Calculated properties

Crystal; System; Theory; Shortest Co-N distance (centre to ligand) [Å]; Longest Co-N distance (centre to ligand) [Å]; Intrinsic atomic orbital charge on the central Co [e]; Bader charge on the central Co [e]
gaseous Co(nacnac)3; nacnac: N,N'-dimethyl-2,4-pentanediiminato; PBE0-D3(BJ); 1.952; 1.998; 1.17; 1.34